RPBE on rev-vdW-DF2 geometries predicts that one Li atom on free-standing monolayer 1H-NbS2 with two S vacancies, one in each face and as close as they can be (remark: not checked against measurements) has a through-sheet diffusion barrier from where the atom lands of 2.58 eV.

RPBE on rescaled r²SCAN geometries gives the Ru_Cu–P_Cu defect pair in copper in Fm-3m, cubic (periodic simulation cell of 108 sites) (remark: not checked against measurements; only an order of magnitude, with no vibrational entropy) a log₁₀ K_pair at 100 °C (dilute-limit equilibrium ratio of pair concentration to the product of isolated-solute concentrations, all per host atom) of 6.2 and a log₁₀ K_pair at 400 °C (dilute-limit equilibrium ratio of pair concentration to the product of isolated-solute concentrations, all per host atom) of 3.9.

ωB97M-V/SMD//B3LYP-D4 gives the aqueous InCl2(H2O)-AsH2 + HCl reaction (In–As cleavage, InAs cluster model) (3 extra explicit H2O, [preassociated etchant] = 1 M, via initial coordination of the entering group to the metal) (remark: this method missed its lab check; in ωB97M-V/SMD it lies below a neighboring minimum, so is no barrier from that side; the vibrations don't confirm a saddle; includes the metal's uptake of water; the metal may hold too few waters) a relative Gibbs energy of TS3 (In-As scission, 25 °C, separated reactants = 0) of -5.9 kJ/mol.

DFT-r2SCAN predicts that Ge on Si's site next to interstitial O in α-quartz SiO2 in P3221 (charge +2, C1 symmetry, local vibrational mode: the only one, mainly a stretch of O-O) (remark: its lab check passed, but had no case like this) has a change in harmonic vibrational frequency upon ¹⁸O labeling of the ¹⁶O atom of the defect of -41.8 cm⁻¹ and a harmonic ¹⁶O → ¹⁸O isotope shift for an O atom 1.22 Å from the defect O atom of -40.7 cm⁻¹.

CCSD(T)//ωB97X-D3(BJ) predicts that the gas-phase dissociation C6H5Cl → Ph + Cl (parent molecule: chlorobenzene) (remark: not checked against measurements) has a BDE(0 K) of 4.12 eV.

ωB97M-V/SMD//B3LYP-D4 predicts that the aqueous Ga(OH)2(H2O)-AsH2 + H3PO4 reaction (Ga–As cleavage, GaAs cluster model) (4 extra explicit H2O, [etchant] = 1 M, incoming ligand coordinates to the metal first) (remark: this method missed its lab check; the metal has fewer neighbors than in many solids, so may react far more easily than its film; the metal may hold too few waters; ωB97M-V's barriers on metals are below measured ones) has a gas-phase electronic term ΔE‡_gas of the Gibbs energy of activation at 25 °C of 170.0 kJ/mol, a contribution of implicit solvation to the free energy of activation at 25 °C of -79.9 kJ/mol, a zero-point vibrational energy (ZPVE) contribution to the Gibbs energy of activation at 25 °C of -11.3 kJ/mol, a thermal enthalpy term ΔH‡_therm of the Gibbs energy of activation at 25 °C of -2.0 kJ/mol and an entropic contribution (−TΔS‡) to the Gibbs free energy of activation at 25 °C of 4.7 kJ/mol.

DFT (LDA) predicts that Ti4Sr5O13 in Ccce, orthorhombic (remark: the same calculation in r2SCAN+rVV10 missed its lab check; functionals disagree over twofold along one direction; functionals disagree on whether it's polar; the soft mode is very sensitive to the pseudopotentials) has a static relative permittivity (at 0 K) of 207.

PBEsol on r²SCAN+rVV10 geometries gives a shorted capacitor of polar (Pca21) HfO2 (001) between N-ended TaN(111) electrodes (8 cation planes thick, rock-salt TaN strained to fit the film, abrupt single-domain model, polarization counted from cubic fluorite) (remark: the same calculation in HSE06 missed its lab check; an electrode reconstructed) a φBn at the interface where P points from the electrode into the film of 1.49 eV, a Φn (P pointing toward the interface) of 2.90 eV, a hole barrier Φh at the interface with negative bound polarization charge of 3.00 eV and a φBp at the interface where P points from the film into the electrode of 1.60 eV.

LAK on r²SCAN geometries predicts that an O atom (bonded to 1 In, 1 Ga and 1 Zn; to 2 In, 1 Ga and 1 Zn without the defect; 2.62 Å from the defect) at an O vacancy holding one H (charge -1; as H on metal; the missing O was bonded to 1 In, 1 Ga and 1 Zn; nearest metals In at 2.2 Å, In at 2.6 Å, Ga at 3.3 Å, Zn at 3.6 Å and Ga at 3.8 Å) in amorphous In-Ga-Zn-O (In:Ga:Zn = 2:1:1) (remark: such values missed their lab check; a learned potential made the glass; it may ionize in a larger cell; metals trap two of the electrons, and in HSE06 such forms are almost never as stable as charge +1; includes a lasting rearrangement of the glass) has an electric quadrupole coupling constant C_Q of the O-17 nucleus of 5.84 MHz.

LAK + Landauer transport predicts that the Σ3 (55-1)/(117) [1-10] asymmetric tilt grain boundary in rhodium, fcc phase (remark: the same calculation in r2SCAN missed its lab check) has an AR of 0.293 fΩ m², a mean electron reflection probability for incidence from the (55-1) grain of 40.2 %, a mean electron reflection probability for incidence from the (117) grain of 41.8 % and a Landauer conductance per unit area of 1.396 ×10¹⁵ S/m².

HSE06 on r²SCAN geometries predicts that an O atom (bonded to 3 In and 1 Zn; 3.25 Å from the defect) at an O vacancy holding one H (charge +1; as H on metal; the missing O was bonded to 1 In and 3 Zn; nearest metals Zn at 1.7 Å, In at 2.2 Å, Zn at 2.4 Å, Zn at 2.5 Å and In at 3.3 Å) in amorphous In-Zn oxide (In:Zn = 1:1) (remark: such values missed their lab check; a learned potential made the glass) has an electric quadrupole coupling constant C_Q of the O-17 nucleus of -2.07 MHz.

DFT-r2SCAN predicts that a Zn atom (neighbours O at 1.92, 1.92 and 2.00 Å; nearest metal Ga at 2.68 Å; 1.82 Å from the defect) at an O vacancy (charge +1; the missing O was bonded to 1 Ga and 2 Zn; nearest metals Ga at 1.6 Å, Zn at 1.8 Å, Zn at 2.3 Å, Ga at 3.1 Å and Ga at 3.5 Å) in amorphous Ga-Zn-O with Ga:Zn = 1:1 (remark: not checked against measurements; a learned potential made the glass; the isotropic part lacks core polarization; this form is never the stable one in HSE06) has a Fermi contact term a_iso for ⁶⁷Zn of 75.0 MHz, a smallest-magnitude ⁶⁷Zn A-tensor principal component of 63.0 MHz, an intermediate-magnitude principal component of the zinc-67 hyperfine interaction of 69.0 MHz and a largest-magnitude ⁶⁷Zn A-tensor principal component of 94.0 MHz.